Calculated properties

formula & case & method & remark & result \\
\hline
F diffusion in bulk fcc Cu & - & DFT-PBEsol & the same calculation in r2SCAN missed its lab check & F_Cu–V_Cu pair migration barrier 1.06 eV; migration barrier of interstitial F 0.21 eV \\
Si3N4 on the polar faces of Al0.25Ga0.75N & Ga atom (bonded to 4 N at 1.94 to 1.96 Å; 4.3 Å from the defect's centre; 5.9 Å into the Al0.25Ga0.75N from the interface at the metal face (0001) of Al0.25Ga0.75N) at interstitial H (charge +1; 3.9 Å into the Al0.25Ga0.75N from the interface at the metal face (0001) of Al0.25Ga0.75N) in a stack & DFT-HSE06 & one small model of the interface & ground-state IAO charge of Ga 0.86 e \\